First-principles data

formula & space group & case & experiment & method & remark & CBM effective mass [m0] \\
\hline
Al2 B1 Ga1 N4 & P3m1 & - & - & GGA-PBE & - & 0.33 \\
In2 N5 Sc2 Y1 & Cm & ε$_{biax}$ = -1% in the (001) plane & - & GGA-PBE & - & 0.44 \\
Ag3AsS3 & C2/c & -1% uniaxial strain along [001] & - & PBE+D3 & - & 0.96 \\
Na6Cl5I & Cmmm & +1% biaxial strain in the (001) plane & - & GGA-PBE & - & 0.37 \\
Bi1 Li2 Nb1 O6 & R3 & ε$_{biax}$ = +4.5% in the (0001) plane & - & GGA-PBE & - & 0.69 \\
Al1 B2 In1 P4 & Amm2 & uniaxial strain ε = +1% along [001] & - & AM05 & doubtful: the gap is so narrow that the bands may be inverted & 0.50 \\
BiAlO3 & R3m & - & - & GLLB-SC & - & 0.35 \\
InAlN2 & P3m1 & - & - & r²SCAN & - & 0.18 \\
Ge3 O8 Si1 & C2/m & uniaxial strain ε = -2.4% along [001] & - & rev-vdW-DF2 & - & 0.29 \\
InAlGa2O6 & Cm & - & - & mBJ & - & 0.36 \\
Cl12 Cs3 Pt2 Rb1 & P$\bar{4}$m2 & [001], [100] shear strain component = +2.25% & - & GGA-PBEsol & doubtful & 0.99 \\
TiO2 & Pnma & -1.5% biaxial strain in the (001) plane & unstrained TiO2 (anatase, I41/amd): electron mass 1 m_e (single crystal) & GGA-PBE & - & 1.91 \\